Simulation summary

At the r2SCAN+rVV10 level, TaVC (No. 156) shows a mean ε2 of the transitions between bands from 800 to 2500 nm of 40.3, a mean absorption of a small sphere in water from 700 to 1350 nm of 4.4 μm² per μm³ and a mean absorption of a small sphere in water from 400 to 700 nm of 11.0 μm² per μm³.
According to r2SCAN meta-GGA, a (100)-oriented Ba₂MnTe₃ surface (No. 62) has a surface energy of 0.5 J/m2.
According to strained cells' levels (r2SCAN, without spin-orbit coupling), Ag₂GaBO₄ (No. 82) has an electrons' deformation potential of 4.1 eV.
According to r2SCAN meta-GGA, a (100)-oriented half-Heusler TiNiSb surface has a work function of 4.0 eV.